Calculated properties

With DFT-r2SCAN, we obtain for tetragonal Cl$_{5}$Rb$_{2}$STa (I4mm, tetragonal) a V/N of 28.7 A^3/atom.
With DFT-HSE06, we obtain for monoclinic Al$_{3}$Co$_{2}$Ni (C2/m, monoclinic) (-3% (001) biaxial strain) (remark: without LO-TO splitting) a maximum zone-center phonon frequency (no LO-TO splitting) of 444 1/cm.
Calculations on Gd2Co2Si5Ge (Amm2) with HSE03 yield a V/N of 15.8 A^3/atom.
With r²SCAN+D3(BJ), we obtain for trigonal K$_{2}$TeO$_{3}$ (potassium tellurate(IV)) (P321, trigonal) (remark: without LO-TO splitting) a maximum zone-center phonon frequency (no LO-TO splitting) of 775 1/cm.
Calculations on SnGe5 (P63mc) with DFT-r2SCAN yield a calculated E$_{g}$ of 0.00 eV.
Calculations on rhombohedral Al$_{2}$B$_{3}$P$_{4}$Sb (R3m, rhombohedral) with DFT (LDA) yield a V/N of 15.9 A^3/atom.
With LDA (VWN), we obtain for cubic ordered Na$_{0.25}$Li$_{0.75}$Cl$_{0.75}$Br$_{0.25}$ (Pm$\bar{3}$m, cubic) (remark: doubtful: it includes the strain energy of another functional's geometry) an enthalpy of mixing ΔH$_{mix}$ from the Pm$\bar{3}$m end members Li$_{4}$Cl$_{3}$Br and Na$_{4}$Cl$_{3}$Br of 18.29 meV per atom.
Calculations on trigonal Ta$_{4}$Ti$_{3}$W$_{2}$ (P$\bar{3}$m1, trigonal) with DFT-r2SCAN yield an intrinsic resistivity at 300 K of 48.2 micro-ohm cm.